In2Ga2P3Sb (space group P3m1), Si dopant on a P site (site 1 of 3), site fraction 1/12
functional: MS-B86bl
theoretical energy separation between the highest filled and lowest empty states: 0.000 eV

Ga4PAsSb2 (space group Pmm2), neutral Sb vacancy, supercell size: 32 atoms
functional: vdW-DF2
theoretical energy separation between the highest filled and lowest empty states: 0.000 eV

NaYCoWO6 (space group P21), neutral Y-on-W antisite, 40-atom cell
functional: HISS
theoretical energy separation between the highest filled and lowest empty states: 3.441 eV
total magnetic moment per cell: 15 μB
largest local spin magnetic moment μ_spin: 3.153 μB

PdAg2F5 (space group P-1), neutral F vacancy (site 3 of 3), supercell size: 32 atoms
functional: HSE06
theoretical energy separation between the highest filled and lowest empty states: 1.950 eV
total magnetic moment per cell: 1 μB
largest local spin magnetic moment μ_spin: 0.707 μB

In3AsSSe2 (space group Pmn21), Si substituting for As, 1 in 4
functional: PBEsol
theoretical energy separation between the highest filled and lowest empty states: 0.000 eV

In4Ga2As3Sb3 (space group P3m1), neutral Sb interstitial, 36-atom cell
functional: LDA
theoretical energy separation between the highest filled and lowest empty states: 0.000 eV

Na2Li2RuO4 (space group C2/m), Pb substituting for Li, 1 in 6
functional: HISS
remark: not the ground state
theoretical energy separation between the highest filled and lowest empty states: 0.633 eV
total magnetic moment per cell: 5 μB
largest local spin magnetic moment μ_spin: 1.370 μB

Mo4S2Se3Te3 (space group P1), Br substituting for Te (site 3 of 3), 1 in 6
functional: HSE06+D3(BJ)
remark: doubtful: a missing or small moment may come from starting with too little spin, or none
theoretical energy separation between the highest filled and lowest empty states: 0.000 eV

Ge2As2Te5 (space group P-3m1), Pd substituting for Ge, 25% Pd
functional: HSE06
theoretical energy separation between the highest filled and lowest empty states: 0.000 eV

CaO (quicklime) (space group P6_3/mmc), P dopant on an O site, site fraction 1/16
functional: r²SCAN50
theoretical energy separation between the highest filled and lowest empty states: 4.437 eV
total magnetic moment per cell: 1 μB
largest local spin magnetic moment μ_spin: 0.371 μB

HfV2O7 (hafnium pyrovanadate) (space group Pa-3), Ge dopant on an O site (next to 2 V), site fraction 1/28
functional: DD-r²SCANH
theoretical energy separation between the highest filled and lowest empty states: 2.384 eV
total magnetic moment per cell: 2 μB

Sn3Br2I4 (space group P-3m1), In dopant on a Sn site (next to 3 Br and 3 I), site fraction 1/12
functional: revPBE0
theoretical energy separation between the highest filled and lowest empty states: 1.182 eV